DFT results

clean NiSi(010) (Pnma setting, b the shortest axis), C atom (in C3H9Si; bonded to 3 H and Si; one of 3 alike) of reacted SiMe3Cl (split into C3H9Si (on Si) and Cl (on Si)), adsorbed at a surface density of 0.89 × 10¹⁴ per cm²; r²SCAN ΔSCF on r²SCAN+rVV10 geometries (remark: its lab check passed, but had no case like this; the thin slab distorts; the surface is metastable, as it has a lower form; other products may be lower); core-level C 1s binding energy (from the Fermi level, calibrated to one measured line): 283.61 eV